Crystal & Symmetry & observed & Theory & Magnetic moment [μ_B/atom] \\
\hline
spinel FeV$_2$O$_4$ & - & saturation moment per atom 0.151 μB (spinel) & HSE06+D3 & 0.00 \\
rhombohedral Ag$_2$HfVO$_5$ & R$\bar{3}$ & - & r2SCAN+U & 0.00 \\